When a Cr-for-B substitution (Cr<sub>B</sub>) in c-BN (charge -1, spin 2, about Cs symmetry, nucleus: Cr with 4 N at 1.84 to 1.87 Å, part of the defect and with the most spin) is calculated with r2SCAN on HSE06 geometries (remark: transition-metal guests' couplings missed their lab check; the orbital term is left out, and may be large; in a test radical the isotropic part was over 25% off the all-electron value), the axial ⁵³Cr hyperfine coupling b (A∥ = a + 2b) is 6.47 MHz.